TmNi2Ge2 (#139), (1 0 5)-oriented surface, spin-unpolarized; r²SCAN; work function Φ 4.2 eV
rutile GeO2 (P42/mnm); the Wannier-Mott model (on r2SCAN's masses and permittivity) (remark: by the Wannier-Mott model); theoretical exciton binding energy included in the optical gap 0.19 eV